Computed values

crystal & space group & case & method & result \\
\hline
α-quartz germanium oxide & P3$_{1}$21, trigonal & (0001) surface plane, 7.7 Å slab & DFT-PBE & specific surface energy 0.8 J/m² \\
HgZn$_{3}$S$_{4}$ & Pm, monoclinic & neutral zinc monovacancy (VZn) (site 3 of 3), (010) biaxial strain ε = +2% (a {11-20} plane of the underlying hexagonal structure), 32 atoms per cell & DFT-PBEsol & calculated maximum gap around the Fermi energy 1.110 eV; calculated energy gap between occupied and unoccupied states 0.000 eV \\